Simulation summary

Calculations on cubic PbRhZrLi [F-43m] with RPA@r2SCAN yield a formation energy of -0.59 eV per atom.
Calculations on hexagonal Al3CoMg2 [P6_3/mmc] with DFT (PBEsol) yield a formation energy of -0.19 eV per atom.
Calculations on monoclinic Cd2Si2As3N [C2] with DFT (LDA) (remark: doubtful: it includes the strain energy of another functional's geometry) yield a formation energy of -0.24 eV per atom.
Calculations on monoclinic SiGeS2Se2 [P2_1] with DFT (LDA) yield a formation energy of -0.41 eV per atom.
With TPSS, we obtain for trigonal ZnNiBaF6 [P312] (remark: doubtful: it includes the strain energy of another functional's geometry) a formation energy of -2.67 eV per atom.
With optB88-vdW, we obtain for orthorhombic AlCuW [Imma] (remark: doubtful: it includes the strain energy of another functional's geometry) a formation energy of -0.05 eV per atom.
With DFT (PBEsol), we obtain for Rh2NiCu4 [I4/mmm] a formation energy of 0.31 eV per atom.
Calculations on orthorhombic GeSiC [Imm2] with hybrid DFT (HSE06) yield a formation energy of 0.43 eV per atom.
Calculations on Tl4As3Bi [P-43m] with hybrid DFT (HSE06) (remark: doubtful: it includes the strain energy of another functional's geometry) yield a formation energy of 0.11 eV per atom.
Calculations on Ru3Si [P4/mmm] with MACE-MPA-0 (machine-learned potential) yield a formation energy of -0.24 eV per atom.
With hybrid DFT (HSE06), we obtain for orthorhombic Mn3HgSTe3 [Amm2] (remark: not the ground state) a formation energy of -0.64 eV per atom.
Calculations on Pt3Li2 [P-3m1] with DFT (PBEsol) yield a formation energy of -0.45 eV per atom.
With DFT (PBEsol), we obtain for monoclinic PbThRbCsS4 [P2/m] a formation energy of -1.43 eV per atom.
With DFT (LDA), we obtain for tetragonal Na2KBN2 [I4/mmm] a formation energy of -0.86 eV per atom.
Calculations on rhombohedral NiLa2Ba [R3m] with rev-vdW-DF2 (remark: doubtful: it includes the strain energy of another functional's geometry) yield a formation energy of -0.10 eV per atom.
Calculations on orthorhombic CGe3Si [Imm2] with PET-OMAD-S (machine-learned potential) yield a formation energy of 0.40 eV per atom.